Calculated properties

A freestanding sheet of WMoNb₂Se₈ was studied in DFT-PBEsol (remark: doubtful: the cells may differ in a second way, such as a distortion that only some of them made, so their differences needn't come from the stated change), where its alloy formation energy referenced to the corresponding NbWSe₄ and NbMoSe₄ sheets equals -1.739 meV per atom.